Simulation summary

formula, system, theory, shortest Al-Cu distance from the solute [Å], Bader charge of the Al solute [e], Voronoi volume of the Al solute [Å³]
Al at the Σ9 (111)/(-1-15)[1-10] asymmetric tilt grain boundary in fcc Cu, "most stable site, one solute atom per 1.00 nm²", r²SCAN, 2.53, 1.52, 12.8